Q: What does scalar-relativistic r2SCAN give for an isolated pair of neutral H and Pb atoms (lowest electronic state found, relative to the separate atoms) (remark: not checked against measurements)?
A: The potential energy of interaction with the atoms 0.3 Å apart is 557.6 eV, the potential energy of interaction with the atoms 0.35 Å apart is 387.0 eV and the potential energy of interaction with the atoms 0.4 Å apart is 275.2 eV.

Task: estimate the a collision-limit estimate on PBE0-D3(BJ) result for the gas-phase reaction AsH2(tBu) → AsH2 + tBu (remark: not checked against measurements).
Answer: upper-limit estimate of log10(k_∞ / s⁻¹) at T = 200 °C -5.5, upper-limit estimate of log10(k_∞ / s⁻¹) at T = 300 °C -1.2 and upper-limit estimate of log10(k_∞ / s⁻¹) at T = 400 °C 1.8